{"compound": "Cu2AlTi", "space_group": "P4/nmm", "system": "on the lattice of TiNiCu2", "method": "r2SCAN", "near-Fermi-level density of states (DOS, window half-width ≈ 0.2 eV) [states/eV per atom]": 0.479}